Simulation summary

compound, symmetry, system, theory, remark, result
monoclinic VMoSi₃Ge, Cm, -, WC, -, computed E_g 0.00 eV
rhombohedral CaSc₂B₂O₇, R32, under 2 GPa, HISS, -, computed E_g 6.97 eV
tetragonal MgB₂C₂, I4/mcm, -, PBEsol+D3(BJ), -, E_f -0.02 eV atom⁻¹
tetragonal CdCu₂ZnO₄, P-42m, -, HSE06, -, aggregate shear-wave velocity V_S 2.626 km/s; θ_D from the mean sound velocity 385.2 K
trigonal CaTlO₆Cl, P312, -, GGA-PBEsol, -, Voigt–Reuss–Hill shear modulus 33.17 GPa; isotropic Young's modulus in the Voigt–Reuss–Hill (VRH) scheme 88.86 GPa; C11 192.5 GPa; C12 128.6 GPa; C13 39.62 GPa
tetragonal Y₃Mg₂Al, P4/mmm, keeping the Y₃Ag₂Al lattice, HSE06, -, computed E_g 0.00 eV
Zr4PdZn, P4/mmm, -, PET-OMat-S (machine-learned potential), -, E_f -0.34 eV atom⁻¹
tetragonal AgCuCdGeSe₄, I-4, -, PBE0-1/3, -, average volume per atom 24.7 Å^3/atom
tetragonal Ir₅Al₄Ge, P4/mmm, -, r²SCAN, -, lowest zone-center optical phonon frequency (negative if imaginary) 22.45 cm-1
tetragonal SrPt₃P, P4mm, -, GGA-PBEsol, -, intrinsic resistivity at 300 K 33.7 uOhm cm
orthorhombic MgRuIn, Pmmm, -, r²SCAN, without LO-TO splitting, maximum zone-center phonon frequency (no LO-TO splitting) 310 cm-1
rhombohedral Sr₂BN₂Cl, R-3m, -, r²SCAN, doubtful, direction-averaged hole mass m_h (harmonic mean) 3.789 m_0
Mg5InAl, P4/mmm, -, optB86b-vdW, -, E_f 0.03 eV atom⁻¹
orthorhombic RbNa₂H₃, Immm, -, MACE-MPA-0 (machine-learned potential), -, average volume per atom 18.5 Å^3/atom
tetragonal ordered Cd₀.₇₅Zn₀.₂₅Se, P-4m2, -, Stillinger-Weber (force field), -, bulk modulus B_0 56 GPa
monoclinic K₅H₄F, C2/m, -, PET-MAD-S 1.6 (machine-learned potential), -, E_f -0.82 eV atom⁻¹
Cu2CdSnS2Se2, C2, -, r2SCANh, -, computed E_g 0.73 eV
Y2B2O4SeS, Cm, -, SevenNet-0 (machine-learned potential), -, E_f -2.54 eV atom⁻¹
monoclinic Zn₂Sn₂P₃As, C2, -, LDA, -, E_f -0.18 eV atom⁻¹
monoclinic MgZn₅S₂Se₄, Cm, -, optB86b-vdW, -, electron band mass 0.13 m_0
Hf2SnS4Se2, Cm, -, LDA, -, average volume per atom 21.9 Å^3/atom
monoclinic Tl₂ZrCl₄IBr, Cm, -, vdW-DF3-opt1, -, average volume per atom 29.7 Å^3/atom
CaBiS2Br, C2/m, -, PET-MAD-S 1.6+D3(BJ) (machine-learned potential), -, average volume per atom 26.9 Å^3/atom
rhombohedral CaMgTe₂, R-3m, -, MGGAC, -, computed E_g 2.71 eV
tetragonal Pd₂CuIn, I4/mmm, -, LDA, -, mean density of states in a window of roughly ±0.2 eV centred on E_F 0.249 states/eV per atom; Fermi-surface average of v_F 10.12 10⁵ m/s
orthorhombic Ta₂WCB₂, Amm2, -, PET-MAD-S 1.6 (machine-learned potential), doubtful: it relaxed to a cell whose proportions differ from the given one's by over 8%; without LO-TO splitting, maximum zone-center phonon frequency (no LO-TO splitting) 586 cm-1
Cu2CdPbS2Se2, Fmm2, -, r²SCAN, -, average volume per atom 23.7 Å^3/atom
monoclinic BaSrV₂O₇, C2, -, rev-vdW-DF2, -, average volume per atom 17.3 Å^3/atom
tetragonal LaIr₂Al₂, I4/mmm, keeping the LaIr₂Ga₂ lattice, vdW-DF, -, mean density of states in a window of roughly ±0.2 eV centred on E_F 0.514 states/eV per atom
MgPd2Au, C2/m, -, HSE06, -, mean density of states in a window of roughly ±0.4 eV centred on E_F 0.253 states/eV per atom
fluorite-type CrO2, Fm-3m, -, PBEsol+U+SOC, -, largest single-site spin moment (m_max) 2.389 μ_B; largest magnitude of the atomic orbital moment μ_L 0.034 μ_B
tetragonal Ba₂Zn, I4/mcm, -, r²SCAN, -, "mean density of states in a window of roughly ±0.2 eV centred on E_F 0.980 states/eV per atom; directionally averaged bare plasma frequency 3.211 eV; bare in-plane plasma frequency ω_p,ab 3.070 eV; intraband plasma frequency ω_p (E ∥ c) 3.476 eV; orientation-averaged ρλ product 21.16 10⁻¹⁶ Ω m²; ρλ figure of merit for basal-plane transport 22.51 10⁻¹⁶ Ω m²"